Calculated properties

compound & system & method & remark & shortest distance from the molecule's H to the surface's Ru [Å] & height of the precursor's Ru above the undisturbed layer's top heavy atom [Å] & net Bader charge of the adsorbed molecule [e] \\
\hline
clean Ru(0001) surface & tris(acetylacetonato)ruthenium adsorbed on a full inhibitor layer of aniline (bound by aniline → C6H6N* + ½ H2; 1.9 per nm²), 1.57 nm² cell & r²SCAN+rVV10 & it binds more strongly between the inhibitors & 2.47 & 3.7 & -0.10 \\